MoB-type tungsten monoboride, (110) face, slab thickness = 5.5 Å; PBE; work function Φ 4.62 eV